Compound & Case & Functional & Remark & TS energy relative to separated reactants [eV] & Barrier height measured from the adsorbed state [eV] \\
\hline
TiN(100) (clean surface) & reaction [C2H5O]* + Mo(NtBu)2(NMe2)2 → NMe2* + [C2H5O]Mo(NtBu)2(NMe2) (Mo(NtBu)2(NMe2)2 = bis(tert-butylimido)bis(dimethylamido)molybdenum) at a full inhibitor layer of ethanol (bound by EtOH → C2H5O* + ½ H2; 6.7 per nm²), less one molecule per cell,, lateral cell area: 1.78 nm² & optB88-vdW//r²SCAN+rVV10 & not checked against measurements; from a constrained structure, not a true saddle & 1.87 & 2.78 \\